First-principles data

AlN(0001), with NH2 on three in four of the top Al atoms and NH3 on the rest, Xe atom (no bond to the surface) of reacted XeF2 (split into Xe (with no bond to the surface), F (with no bond to the surface) and F (on Al)), coverage 1.00 per nm² by PBEsol ΔSCF on r²SCAN+rVV10 geometries (remark: not checked against measurements; the slab has an unscreened polarization field; other products may be lower) → Xe 3d5/2 core-level shift with respect to Xe bound to 2 F atoms in gaseous XeF₂ -4.83 eV
α-cristobalite SiO₂(101) with OSiMe3 and OH coverages of 2.4 and 2.4 nm⁻², Xe atom (no bond to the surface) of reacted XeF2 (split into Xe (with no bond to the surface), F (on Si) and CH3F (with CH3 from the slab, with no bond to the surface)), surface coverage 0.61 nm⁻² by PBEsol ΔSCF on r²SCAN+rVV10 geometries (remark: not checked against measurements; one of several forms of this termination; other products may be lower) → Xe 3d5/2 core-level shift with respect to Xe bound to 2 F atoms in gaseous XeF₂ -4.33 eV
amorphous HfO₂ surface at a coverage of 6.7 OH per nm², Xe atom (no bond to the surface) of reacted XeF2 (split into Xe (with no bond to the surface) and 2 × F (on Hf)), surface coverage 0.84 nm⁻² by PBEsol ΔSCF on r²SCAN+rVV10 geometries (remark: not checked against measurements; one small patch, and a learned potential made the glass; other products may be lower) → Xe 3d5/2 core-level shift with respect to Xe bound to 2 F atoms in gaseous XeF₂ -4.90 eV
clean RuAl(110) surface, Xe atom (bonded to Ru of the surface) of reacted XeF2 (split into Xe (on Ru), F (on Al) and F (on Al and Ru)), surface coverage 1.00 nm⁻² by r²SCAN ΔSCF on r²SCAN+rVV10 geometries (remark: not checked against measurements; other products may be lower) → ΔBE(Xe 3d5/2) vs. Xe bonded to 2 F in gas-phase XeF₂, after adding the work function Φ of the adsorbate-free surface -4.66 eV, Xe 3d5/2 BE shift due to initial-state effects, relative to Xe with bonds to 2 F in XeF₂ vapor, with the adsorbate-free surface's WF added -2.18 eV, screening contribution to the Xe 3d5/2 binding energy shift with respect to Xe bound to 2 F in gaseous XeF₂, with the work function of the adsorbate-free surface added -2.48 eV
adsorbate-free Co (0001) facet, Xe atom (no bond to the surface) of reacted XeF2 (split into Xe (with no bond to the surface) and 2 × F (on Co)), surface coverage 1.19 nm⁻² by RPBE ΔSCF on r²SCAN+rVV10 geometries (remark: not checked against measurements; other products may be lower) → ΔBE(Xe 3d5/2) vs. Xe bonded to 2 F in gas-phase XeF₂, after adding the work function Φ of the adsorbate-free surface -4.59 eV
adsorbate-free W (110) facet, Xe atom (bonded to W of the surface) of reacted XeF2 (split into Xe (on W) and 2 × F (on W)), surface coverage 0.88 nm⁻² by r²SCAN ΔSCF on r²SCAN+rVV10 geometries (remark: not checked against measurements; other products may be lower) → ΔBE(Xe 3d5/2) vs. Xe bonded to 2 F in gas-phase XeF₂, after adding the work function Φ of the adsorbate-free surface -4.51 eV, Xe 3d5/2 BE shift due to initial-state effects, relative to Xe with bonds to 2 F in XeF₂ vapor, with the adsorbate-free surface's WF added -2.31 eV, screening contribution to the Xe 3d5/2 binding energy shift with respect to Xe bound to 2 F in gaseous XeF₂, with the work function of the adsorbate-free surface added -2.20 eV